Crystal & System & Functional & Remark & Change in work function on coating (the step in the vacuum level, with no band bending) [eV] \\
\hline
unpassivated (110) face of rutile-structured SnO2 & ordered monolayer of the amine C4H11N (R-NH2 → RNH2*, R = butyl), 3.11 molecules per nm², 2 per cell & BEEF-vdW on rev-vdW-DF2 geometries & this kind of calculation missed its lab check; sensitive to the slab's thickness; such changes were mostly too negative & -2.40 \\